Simulation summary

According to LDA on r2SCAN+rVV10 geometries, a free-standing Hf$_{0.5}$Zr$_{0.5}$O$_{2}$ slab (parent phase: monoclinic P21/c, orientation: ($\bar{1}$11), cation layers: 6) (Hf and Zr in alternate planes, 2×1 cell, bare, doped with 2 La for Hf and 1 O vacancy per 88 Å² cell, dopants in the second cation layer) (remark: not checked against measurements) has an energy of solution of lanthanum from hexagonal La$_{2}$O$_{3}$, forming monoclinic HfO$_{2}$ of 0.719 eV per La and a Δ(E$_{vac}$,near − E$_{vac}$,far) on doping (faces near to and far from the dopants) of -0.15 eV.